Q: What does TASK give for C on O's site near the interface of amorphous SiO2 on amorphous InGaZnO4 (1.2 Å into the amorphous SiO2 from interface 1) (remark: one site in one model; one charge is only metastable; a nearby site is lower; a lower state of another sort isn't counted; includes a wider rearrangement of the stack; an unsure charge correction; the same calculation in HSE06 missed its lab check)?
A: The +4/+3 CTL referenced to the VBM of amorphous InGaZnO₄ is 3.71 eV.